- amorphous HfO2 with 6.7 F per nm², F atom (bonded to 2 Hf of the surface) of reacted F2 (split into 2 × F (on Hf)), coverage 0.84 per nm²: r2SCAN+rVV10 (remark: one small patch, and a learned potential made the glass; the surface is metastable, as it has a lower form; other products may be lower) shortest bond length F-Hf (to the surface) 2.08 Å, longest bond length F-Hf (to the surface) 2.34 Å, height above the adsorbate-free surface's top heavy atom -2.6 Å